DFT results

monoclinic GeLi2PbS3Se [No. 8]
functional: TASK
calculated energy gap: 3.0 eV

orthorhombic C6GeSi5 [No. 25], keeping the SnSi5C6 lattice
functional: HISS
calculated energy gap: 2.7 eV

hexagonal KNaS [No. 194]
functional: DD-r2SCANH
calculated energy gap: 4.4 eV

hexagonal Ir5Sr [No. 191]
functional: SCAN
calculated energy gap: 0.0 eV

triclinic CdInLiSe3 [No. 1]
functional: PBEsol+D3(BJ)
calculated energy gap: 1.0 eV

tetragonal AsHf2SiTe2 [No. 115]
functional: rev-vdW-DF2
calculated energy gap: 0.0 eV

tetragonal HfMg2Zn2Zr7 [No. 107], uniaxial strain ε = +1% along [001]
functional: HSE06
calculated energy gap: 0.0 eV

tetragonal CaGe2PtSi [No. 107], +2.4% biaxial strain parallel to (110), zero out-of-plane strain
functional: HISS
calculated energy gap: 0.0 eV

orthorhombic barium dioxide [No. 63], uniaxial strain ε = -1.2% along [010]
functional: B3LYP
calculated energy gap: 4.5 eV

triclinic Cd2Mg4Se5Te [No. 1]
functional: DD-PBE0
calculated energy gap: 2.9 eV

tetragonal CdTe2Zn [No. 122]
functional: PBEsol+D3(BJ)
calculated energy gap: 1.0 eV

tetragonal AlPd3Pt4 [No. 139]
functional: HSE06
calculated energy gap: 0.0 eV

triclinic Cl2Cs4I3Tl [No. 1]
functional: r2SCAN+SOC
calculated energy gap: 3.7 eV

orthorhombic STe2Zn3 [No. 21]
functional: HSE06
calculated energy gap: 1.2 eV

cubic FO4STl3 [No. 215]
functional: vdW-DF3-opt2
calculated energy gap: 2.3 eV

orthorhombic AuClCs2 [No. 63], +2.4% (001) biaxial strain
functional: PBEsol
calculated energy gap: 0.4 eV